When K3NaSiCN4 in Cm is calculated with HSE06 (remark: doubtful: it includes the strain energy of another functional's geometry), the alloy formation enthalpy from the C2/m parent compounds K₄SiCN₄ and Na₄SiCN₄ is 18.41 meV per atom.